Simulation summary

| Compound | Symmetry | System | Theory | Mean radial displacement of the defect's first coordination shell (positive outward) [Å] | Maximum atomic displacement in the host lattice [Å] |
|---|---|---|---|---|---|
| monoclinic Ga$_{4}$N$_{3}$As | Pm, no. 6 | neutral N monovacancy (VN) (site 4 of 6), supercell of 32 atoms | DFT-r2SCAN | -0.064 | 0.347 |
| orthorhombic ordered Ge$_{0.75}$Si$_{0.25}$ | Pmc2$_{1}$, no. 26 | neutral Si monovacancy (VSi), supercell of 32 atoms | DFT-r2SCAN | -0.268 | 0.334 |
| Hf2Zr2Co2In5 | P2/m | neutral In-on-Hf antisite, 33-atom cell | DFT-r2SCAN | 0.094 | 0.143 |
| TaSnPt2Se8 | Pm | neutral Ta-on-Pt antisite (site 1 of 2), 24-atom cell | r2SCAN+D3(BJ) | 0.073 | 0.223 |
| orthorhombic Ta$_{6}$W$_{5}$Ru | Immm, no. 71 | neutral W monovacancy (VW) (site 1 of 3), supercell of 24 atoms | DFT-r2SCAN | -0.059 | 0.068 |
| BaMg2MnSe4 | Cmcm | neutral Se vacancy (next to 3 Mg and 1 Mn), 32-atom cell | DFT-r2SCAN | -0.326 | 1.357 |
| tetragonal Al$_{2}$S$_{3}$ | I4$_{1}$md, no. 109 | neutral S monovacancy (VS) (2-fold site), supercell of 40 atoms | DFT-HSE06 | -0.308 | 0.350 |
| trigonal MgPb$_{2}$Se$_{3}$ | P$\bar{3}$m1, no. 164 | neutral Pb antisite on the Se site (PbSe) (site 4 of 4), supercell of 48 atoms | DFT-r2SCAN | 0.145 | 0.160 |
| tetragonal Cs$_{2}$MoCl$_{4}$I$_{2}$ | I4/mmm, no. 139 | neutral Cs monovacancy (VCs), supercell of 36 atoms | DFT-r2SCAN | 0.048 | 0.106 |
| orthorhombic ordered Cd$_{0.375}$Zn$_{0.625}$Te | Pmm2, no. 25 | neutral Te monovacancy (VTe) (site 5 of 6), supercell of 32 atoms | DFT-r2SCAN | -0.244 | 0.869 |
| triclinic Ca$_{2}$Mn$_{2}$O$_{2}$SSe | P1, no. 1 | neutral O monovacancy (VO) (site 2 of 2), supercell of 32 atoms | DFT-HSE06 | -0.136 | 0.199 |
| Ti3Si5C8 | Pm | neutral C vacancy (site 6 of 8), 32-atom cell | DFT-r2SCAN | -0.086 | 0.114 |